Formula	Symmetry	Case	Method	Seebeck coefficient at 600 K and a carrier concentration of 1e+18 cm⁻³ [μV/K]	Seebeck coefficient at 600 K and a carrier concentration of 1e+19 cm⁻³ [μV/K]	Seebeck coefficient at 600 K and a carrier concentration of 1e+20 cm⁻³ [μV/K]	Seebeck coefficient at 600 K and a carrier concentration of 1e+21 cm⁻³ [μV/K]
SrCuSbOSe2	No. 11	electron transport	HSE06 + spin-orbit coupling	-598	-400	-205	-52